CaZnTa2N2O4 (space group I-42m)
functional: HSE06
computed band gap: 2.17 eV